Compound, System, Theory, Remark, "E_t − E_v (+1/-1), Al₀.₂₅Ga₀.₇₅N [eV]"
interface-adjacent H interstitial in the Al₂O₃/Al₀.₂₅Ga₀.₇₅N(0001) heterostructure, "4.6 Å into amorphous Al₂O₃ from interface 2, N face (0001̄) of Al₀.₂₅Ga₀.₇₅N against Al₂O₃, bonded to 1 O at charge +1 and to 2 Al at charge -1", HISS, one site in one model; its depth differs with its charge; the same calculation in HSE06 missed its lab check, 3.66